First-principles data

YGd3O6 (Cmc21, orthorhombic) / r²SCAN / Weiss temperature θW -20 K
CuNi2P2O8 (P-1, triclinic) / r2SCAN+U / Weiss temperature θW -35 K